DFT results

With r²SCAN, we obtain for rhombohedral Hf2MgN (space group No. 166) (started as C2/m) an average volume per atom of 17.0 Å^3/atom.
Calculations on triclinic C10H10AgN2S8 (space group No. 2) with optB88-vdW yield a ΔEf of -0.01 eV atom⁻¹.
Calculations on tetragonal As3La2Pd4Sb (space group No. 115) with WC (remark: doubtful: it includes the strain energy of another functional's geometry) yield a ΔEf of -0.90 eV atom⁻¹.
With LDA, we obtain for hexagonal Cu4LaMg2Sm (space group No. 187) a net spin moment of 0.74 Bohr magnetons per atom.
With GGA-PBEsol, we obtain for rock-salt sodium fluoride (space group No. 225) (-0.8% biaxial strain in the (001) plane) a hole conductivity effective mass (directional harmonic mean) of 2.311 m_e, a strain energy per atom of 0.883 meV per atom and an average in-plane normal stress (+ tensile, − compressive) of -0.996 GPa.
With SevenNet-l3i5 (machine-learned potential), we obtain for rhombohedral Al2In3N4Sb (space group No. 160) an average volume per atom of 16.8 Å^3/atom.
With GGA-PBEsol, we obtain for Sc3HfCo4 (space group Pmmm) (-1.5% biaxial strain in the (001) plane) a lattice parameter a of 3.048 Å, a b-axis lattice constant of 4.295 Å, a lattice parameter c of 8.842 Å, a ρ of 7.877 g/cm^3, a mean NN distance of 2.634 Å and a shortest bond length from Hf to its first coordination sphere of 2.633 Å.
With GGA-PBEsol, we obtain for Na2TlSbO4 (space group I-42m) (remark: doubtful: the cell is unstable against strain in DFT) an elastic modulus C11 of 90.62 GPa, an elastic modulus C12 of 32.86 GPa, an elastic modulus C13 of 34.70 GPa, an elastic modulus C33 of 35.96 GPa and an elastic modulus C44 of -25.20 GPa.